| formula | space group | case | method | remark | result | observed |
|---|---|---|---|---|---|---|
| Mo2 Os1 Ti8 | #12 | - | r2SCAN | - | elongation of the equilibrium morphology 1.05; flatness of the equilibrium crystal habit 1.01; percentage area of the main crystallographic form in the equilibrium habit 18.3 %; average surface energy γ_avg of the Wulff particle 2.24 J/m2; formation energy of a 5 nm nanoparticle 0.100 eV per atom; equilibrium morphology sphericity 0.96 | - |
| Ca1 Mo2 O7 | #4 | substitutional Cu impurity at the Ca site (Cu_Ca) | the study of a defect (r²SCAN, against HSE06's band edges) | - | defect formation energy E_f (E_F at midgap, most favorable chemical potentials) 0.18 eV | - |
| m-zirconia | - | substitutional Ca impurity at the Zr site (Ca_Zr) | r²SCAN, against HSE06's band edges | - | E_C − E_D 4.58 eV; acceptor energy level E_A measured from the top of the valence band 1.17 eV; deepest defect level measured from the nearest band edge 1.17 eV; defect-related photoluminescence (PL) peak energy 2.79 eV; classical energy barrier to non-radiative capture at the defect 1.46 eV | - |
| As1 K1 Zn1 | #194 | - | HSE06 | - | theoretical energy band gap 1.08 eV | - |
| copper magnesium tin sulfide | #121 | - | r2SCAN | - | formation enthalpy -0.74 eV per atom | - |
| Cu2 Sn1 Te4 Tl2 | #42 | - | HSE06 | - | HSE06 hole complexity factor 2.9; smallest principal hole effective mass (HSE06) 0.22 m_e; HSE06 hole effective mass along the heaviest direction 1.80 m_e; HSE06 minimum direct VB1–VB2 splitting near the VBM 0.09 eV; assured HSE06 complexity factor for holes 2.7; assured hole density-of-states effective mass (HSE06) 0.98 m_e | - |
| Mg2GeS4 | Pnma | neutral S vacancy, S-rich | r2SCAN | - | formation energy 1.91 eV | - |
| C2 Hf1 Nb1(10-14) surface | #166 | - | RPBE | - | ΔE_ads of undissociated NH3 at the RPBE level -0.56 eV | - |
| Bi2In4Te9 | P21/m | - | a calculation of effective masses (r²SCAN on HSE06+D3's structure, without spin-orbit coupling) | - | splitting between the top two valence bands at the VBM 0.22 eV | - |
| KPrMo2O8 | C2/c | (001) surface | r2SCAN | - | surface energy per unit area 0.46 J/m2 | - |
| O28 Si7 W1 Y8 | #8 | - | r²SCAN0 | the magnetic order is undecided | max. atomic moment 0.76 μ_B; saturation magnetisation μ_0M_s 0.04 T | - |
| Bi3 Lu1 O6 | #148 | - | r2SCAN | - | ion-clamped dielectric constant (r²SCAN) 5.21 | - |
| 1T-hafnium disulfide | #164 | - | HSE06 | - | theoretical E_g (direct) 2.81 eV | - |
| sodium triniobate | #72 | - | r2SCAN | - | theoretical E_g (direct) 2.83 eV | - |
| Pt1 W1 | #123 | - | r2SCAN | - | bulk elastic modulus 319 GPa | - |
| Ag2 Cd1 Se2 Si1 Te2 | #5 | - | HSE06 | - | theoretical energy band gap 1.27 eV | - |
| Ir3 S8(21-31) surface | #148 | - | r²SCAN+rVV10 | - | surface energy per unit area 1.22 J/m2 | - |
| Cu1 In1 Mg2 Se4(001) surface | #8 | - | r2SCAN | - | surface energy per unit area 0.43 J/m2 | - |
| calcium metavanadate | #12 | - | r2SCAN | - | static dielectric constant for point-charge screening 10.6 | - |
| B4 O11 Sc2 Sr2 | #2 | - | r²SCAN+rVV10 | - | bulk elastic modulus 117 GPa | - |
| Au1 Pd1 Pr1 | #12 | - | r2SCAN | - | volume 22.3 A^3/atom | - |
| RbKCl2 | R-3m | - | r2SCAN | - | modulus of elasticity in shear 9 GPa; elastic modulus (E) 24 GPa | K0.5Rb0.5Cl (alloy, rock salt, Fm-3m): shear modulus 8.34 GPa (300 K, Hill average from single-crystal constants, resonance) |
| C2 Nb1 Zr1 | #166 | dilute S impurity | r2SCAN | - | enthalpy of solution of S substituting for C -0.34 eV; enthalpy of solution of S substituting for C at the solubility limit 1.85 eV; volume change per S atom substituting for C 10.5 Å^3 | - |
| Ag7 Sn1 | #225 | - | r²SCAN+rVV10 | - | elongation of the equilibrium morphology 1; flatness of the equilibrium crystal habit 1; percentage area of the main crystallographic form in the equilibrium habit 47 %; average surface energy γ_avg of the Wulff particle 1.117 J/m2; formation energy of a 5 nm nanoparticle 0.156 eV per atom; equilibrium morphology sphericity 0.95 | - |
| bismuth indate | #161 | - | r²SCAN+rVV10 | - | formation enthalpy -1.60 eV per atom | - |
| Ag1 S1 Sb1 | #62 | neutral Ag vacancy (V_Ag) | r²SCAN+rVV10 | - | net magnetic moment of the vacancy supercell relative to the pristine supercell 0.00 μ_B | - |
| Ca1 Cs2 F4 | #139 | - | HSE06 | - | theoretical E_g (direct) 8.47 eV | - |
| ordered Ta0.4Nb0.6 | #69 | - | r2SCAN | - | formation enthalpy 0.00 eV per atom | - |
| S2 Sc2 Te1 | #71 | - | r²SCAN+rVV10 | - | formation enthalpy -1.93 eV per atom | - |
| Au7 Ba4 F32 Lu1 | #1 | - | r2SCAN | - | formation enthalpy -2.35 eV per atom | - |
| Ca9Sn3O2 | P-3m1 | - | r²SCAN+rVV10 | - | mass per unit volume 3.61 g/cm^3; signed distance to the hull of all other phases (positive above) 18 meV atom⁻¹; cohesive energy 4.04 eV per atom | - |
| B1 Ba1 F2 Ga1 O3 | #176 | - | r2SCAN | - | formation enthalpy -3.05 eV per atom | - |